## In3As2Sb (Cm, monoclinic), Cm ordering, 50% unlike pairs
GGA-PBEsol results
energy relative to the Cm order with 44% unlike pairs: -4.066 meV/atom

## Ga2AlAs3 (Cm, monoclinic), Cm ordering, 50% unlike pairs
GFN1-xTB (tight binding) results
energy relative to the Cm order with 44% unlike pairs: -2.004 meV/atom